First-principles data

r2SCAN + T-matrix and Boltzmann transport gives As substituting for Si in 4H-silicon carbide (4H phase, silicon k position, q = +1, 1×10²⁶ defects/m³, orientation-averaged, no scattering by free electrons or holes) (remark: this method missed its lab check on dopants that give free carriers) a lattice thermal conductivity at 300 K with defect scattering from the mass difference only of 226 W m⁻¹ K⁻¹.